According to PET-MAD-S 1.6 (machine-learned potential), Cd$_4$SSe$_2$Te (#99) (remark: without LO-TO splitting) has a top optical phonon of 252 cm-1.
At the SevenNet-l3i5 (machine-learned potential) level, Sr2PtH4 (I4/mmm) (+1% biaxial strain in the (001) plane) (remark: without LO-TO splitting) shows a top optical phonon of 2059 cm-1.
At the PET-OMat-S (machine-learned potential) level, Be$_3$Zn$_5$S$_8$ (#156) shows a shear modulus (Hill average) of 38.93 GPa, a Young's modulus (Hill average) of 99.61 GPa, an elastic constant C11 of 124.7 GPa, an elastic constant C12 of 49.86 GPa, an elastic constant C13 of 42.31 GPa and an elastic constant C33 of 160.7 GPa.
According to HSE06+D3(BJ), 6H-cadmium diiodide (#156) has a lowest optical phonon at the zone centre (negative if imaginary) of 16.55 cm⁻¹.
According to r2SCAN meta-GGA, BaSr$_2$Ga (#99) has a density of 3.585 g/cm³, a mean distance to the nearest neighbour of 3.577 Å, a lattice constant a of 4.091 Å, a lattice constant c of 10.58 Å and a mean distance from the Ga site to its 8 nearest neighbours of 3.435 Å.
According to optB86b-vdW, Ca$_2$ScN$_3$ (#71) (remark: doubtful: a missing or small moment may come from starting with too little spin, or none) has a density of states within about 0.2 eV of the Fermi level of 0.955 states/eV per atom.
At the WC level, Cs$_2$TaOBrF$_4$ (#107) shows an elastic constant C44 of -4.86 GPa.
At the DFT (PBEsol) level, NbWSi$_2$C$_4$ (#156) shows an elastic constant C33 of 466.0 GPa, an elastic constant C44 of 15.40 GPa and a Poisson's ratio (Hill average) of 0.382.
At the AM05 level, Zn$_2$PbO$_4$ (#227) shows a lowest optical phonon at the zone centre (negative if imaginary) of 92.32 cm⁻¹.
According to PBEsol+D3(BJ), Sr$_2$SF$_2$ (#139) has a theoretical band gap of 3.46 eV.
According to rVV10, Y2In2Se5S (Cm) (-1.5% uniaxial strain along [001]) has a theoretical band gap of 0.33 eV.
According to r2SCAN meta-GGA, BaHBrCl (#6) (+0.5% biaxial strain parallel to (001)) has a static permittivity of 8.3.
At the r2SCAN meta-GGA level, PbTiTeO$_6$ (#149) shows a volume of 14.1 Å³/atom.
At the HSE06 hybrid DFT level, InB$_4$P$_3$As$_2$ (#160) (at 1.5 gigapascals) shows a density of states within about 0.2 eV of the Fermi level of 0.133 states/eV per atom.
At the r²SCAN+D3(BJ) level, In3TeS2 (C2/m) shows a mean electron mass of 0.16 m_e.
At the PBEsol+D3(BJ) level, SrS$_3$ (strontium trisulfide) (#41) shows a volume of 22.9 Å³/atom.